gaseous WMe3, name: trimethyltungsten / binary-encounter-Bethe (BEB) theory on Hartree-Fock orbitals with an ωB97M-V threshold (remark: not checked against measurements) / total electron-impact ionization cross section at 8 eV 0.193 Å² / total electron-impact ionization cross section at 10 eV 0.729 Å² / total electron-impact ionization cross section at 12 eV 1.51 Å² / total electron-impact ionization cross section at 15 eV 3.22 Å²
amorphous gallium zinc oxide with an atomic Ga:Zn ratio of 1:5, H atom (neighbours Ga at 1.61 Å (which has 3 O), Zn at 1.86 Å (3 O); nearest O at 2.76 and 2.81 Å) at an O vacancy holding two H (charge +2; as one H on metal and a hydroxyl; the missing O was bonded to 1 Ga and 3 Zn; nearest metals Ga at 1.8 Å, Zn at 1.9 Å, Zn at 2.5 Å, Ga at 3.2 Å and Zn at 3.2 Å) / LAK on r2SCAN geometries (remark: such values missed their lab check, which had only other elements; a learned potential made the glass) / electric quadrupole coupling constant C_Q of the ²H nucleus 0.069 MHz / quadrupolar asymmetry parameter η_Q 0.27
elementary step NiCl2* → NiCl* + Cl* on NiAl(110) (Al/Ni termination, CH3 precoverage 7.5 nm⁻²), 0.94 nm² cell / RPBE//rev-vdW-DF2 (remark: the layer has a lower arrangement that the search missed; the saddle has no imaginary mode on a rigid slab; the layer rearranges into a higher form than its reference, and a lower one may exist; the barrier may be too low, as DFT didn't follow the whole path) / E_TS relative to the gas-phase reactant -0.19 eV / ΔE_TS relative to the clean surface (gas-phase reference for both) 1.44 eV
the aqueous cleavage of the Si-C bond of Si(OSiH3)2(OH)-CH3 (a cluster model of a low-k organosilicate) by H3PO4, 3 further explicit waters, etchant at 1 mol/L, a second alternative to the lowest path found, dissociative path / PBE0-D3(BJ)/SMD//B3LYP-D4 (remark: this method missed its lab check; rough, as a constrained structure stands in for a saddle) / effective activation Gibbs energy at 25 °C (maximum rise above the lowest preceding minimum, reactants included) 187.5 kJ mol⁻¹
GaN(0001), with three Cl for every four top Ga atoms, one impact of a neutral 35 eV Ar atom, incident along the normal, aimed at a point 0.1 Å from the highest atom, which is Cl, on a line that passes 0.13 Å from Cl 2.1 Å above the top and 0.40 Å from Ga at the top, slab at 0 K, depths below the host's highest atom, negative above it / r2SCAN molecular dynamics (remark: one trajectory, not a mean) / instantaneous separation r between the projectile and its nearest neighbour at 51.2 fs 2.96 Å / instantaneous separation r between the projectile and its nearest neighbour at 70.5 fs 3.17 Å / instantaneous separation r between the projectile and its nearest neighbour at 91.2 fs 3.26 Å / instantaneous separation r between the projectile and its nearest neighbour at 110.8 fs 3.42 Å / instantaneous separation r between the projectile and its nearest neighbour at 130.5 fs 3.78 Å
gallium monoarsenide (GaAs) [No. 216], ordered substitutional alloy with N occupying 1/8 of the As sites, neutral Ga8As7N cell of symmetry F-43m / RPBE / average lattice constant a (per host unit cell) 5.663 Å
moly disilicide (MoSi2) [No. 139], Si self-interstitial (Si_i) / RPBE + transition-state theory with r2SCAN vibrations (remark: the same calculation in r2SCAN missed its lab check on diffusion in compounds) / log10 D_defect (cm²/s) at 300 °C, in-plane (⊥ c) -5.4
Ir(111), with a quarter layer of O in fcc hollows (2×2), band of the antisymmetric Pt-C stretch of CH bonded to two C and Pt (mixed with the skeletal bend at CH bonded to two C and Pt; one mode per cell) at the reacting site after the step Pt(MeCp)Me3 → C9H15Pt* + H* (Pt(MeCp)Me3 dissociates at a C-H bond of the ring's methyl), 1.0 nm² cell / rev-vdW-DF2 (remark: the product may have lower forms) / mean bond length ⟨r⟩ of the stretching bonds 2.351 Å
sapphire (aluminum(III) oxide), Zr substituting for Al next to F substituting for O (Zr_Al–F_O), charge -1, spin 1/2, about C1 symmetry, nucleus: O with 4 Al at 1.86 to 1.99 Å, 3.27 Å from the atom with the most spin / PBEsol on HSE06 geometries / ¹⁷O hyperfine coupling (A_xx + A_yy + A_zz)/3 -23.4 MHz / anisotropic ¹⁷O hyperfine coupling constant b (A∥ = a + 2b) -2.28 MHz / ¹⁷O quadrupole coupling constant 2.21 MHz / spin density integrated over the atom's Voronoi cell 0.025 electrons
aqueous H2O2 oxidation of the Ge-Si bond in a Ge(OSiH3)2(SiH3)-SiH3 cluster representing SiGe with a native oxide layer, 3 further explicit waters, etchant at 1 mol/L, multistep oxidation / r2SCAN-D4/SMD//B3LYP-D4 (remark: this method missed its lab check; no saddle was found, so a constrained structure stands in for it; in ωB97M-V/SMD it lies below a neighboring minimum, so is no barrier from that side) / Gibbs energy at 25 °C of the second transition state, where the germanium–silicon bond breaks, referenced to infinitely separated reactants 65.9 kJ mol⁻¹
C [Fd-3m], B on C's site next to a vacancy of C, net spin 1 μB at charge 0 and 2 μB at charge -1 / DD-r2SCAN / charge-state transition level (0/−) referenced to the VBM 1.90 eV / charge-state transition level (0/−) under the CBM 3.68 eV
diamond cubic elemental silicon, Zn on a lattice site next to Bi on a lattice site (Zn_Si–Bi_Si), charge 0, spin 1/2, about Cs symmetry, nucleus: Si with 1 Zn at 2.33 Å and 3 Si at 2.33 to 2.35 Å, 4.03 Å from the atom with the most spin, mean of 2 alike / DD-PBE0 on HSE06 geometries (remark: probably depends on the cell's size; rough, as it's sensitive to the k-mesh; the isotropic part lacks core polarization) / isotropic part of the ²⁹Si hyperfine tensor -5.64 MHz / anisotropic HF interaction constant b for ²⁹Si (defined by A∥ = a + 2b) -5.09 MHz